Compound & Space group & Method & Electron effective mass [m_e] \\
\hline
CsTbZnS3 & Cmcm, No. 63 & r2SCAN+rVV10 & 0.64 \\
La2SiBr2 & P-3m1, No. 164 & r2SCAN+rVV10 & 0.38 \\
TlAgFe2Cl8 & R-3, No. 148 & r2SCAN+U+rVV10 & 18.00 \\
Ca4Mn2O7 & Cmce & r2SCAN+U & 26.00 \\
Rb3Bi3US8 & R-3m, No. 166 & r2SCAN+rVV10 & 7.70 \\
wollastonite-type calcium metagermanate & - & r²SCAN & 0.47 \\
ordered CsMg0.5Zn0.5Cl3 & R-3m, No. 166 & r2SCAN+rVV10 & 0.56 \\
C2O3F6 & P-1, No. 2 & r2SCAN+rVV10 & 8.00 \\
K3Np2O5F2 & I4/mmm & r²SCAN & 6.70 \\
Li4RhSnO6 & C2, No. 5 & r²SCAN & 19.00 \\
Bi2(AsO5)(OH) & Cm, No. 8 & r²SCAN & 0.37 \\
C7H7AgO3S & P2_1/c, No. 14 & r2SCAN+rVV10 & 1.40 \\